First-principles data

AlF adsorbed on Ru(0001) was studied in rev-vdW-DF2, where its shortest Al–Ru bond length between adsorbate and surface equals 2.55 Å and its d_Al–F of the adsorbed species equals 1.66 Å.